Computed values

r²SCAN ΔSCF predicts that an O atom (neighbours Zn at 2.02 Å (which has 4 O), In at 2.16 Å (5 O), In at 2.16 Å (6 O), In at 2.39 Å (7 O)) in amorphous In-Ga-Zn-O (In:Ga:Zn = 4:1:1) (pristine structure from quench run 6) (remark: not checked against measurements; a learned potential made the glass) has a core-level O 1s binding-energy shift (relative to its element's mean in the defect-free film) of -0.26 eV.